DFT results

When an O vacancy near the interface of SiO2 on relaxed Si0.25Ge0.75(001) (5.4 Å into the amorphous SiO2 from interface 1, total charge 0, reaction: Si-Si + H2 → Si-H + H-Si) is calculated with r²SCAN + harmonic transition-state theory (remark: one path at one site in one model; may include a change elsewhere in the stack; only H's modes are counted; no tunnelling; not checked against measurements), the kinetic isotope effect on the forward rate, hydrogen over deuterium (at 125 °C) is 1.9, the kinetic isotope effect on the forward rate, hydrogen over deuterium (at 400 °C) is 1.9, the kinetic isotope effect on the reverse rate, hydrogen over deuterium (at 125 °C) is 2.6 and the kinetic isotope effect on the reverse rate, hydrogen over deuterium (at 400 °C) is 1.9.
When a Ge•(Si₂Ge) dangling bond near the relaxed Si0.5Ge0.5(001)/SiO2 boundary (0.5 Å into the Si0.5Ge0.5 from interface 2, total charge 0, reaction: Ge-H → bare Ge + H in a nearby bond) is calculated with r²SCAN + harmonic transition-state theory (remark: one path at one site in one model; more than one step, with one saddle converged; only H's modes are counted; no tunnelling; the same calculation in HSE06 missed its lab check), the kinetic isotope effect on the forward rate, hydrogen over deuterium (at 125 °C) is 1.8 and the kinetic isotope effect on the forward rate, hydrogen over deuterium (at 400 °C) is 1.6.